Simulation summary

Compound	Symmetry	Functional	Shear modulus (Hill average) [GPa]	Young's modulus (Hill average) [GPa]
ordered W0.5Mo0.5Si2	#65	GGA-PBE	185.0	430.0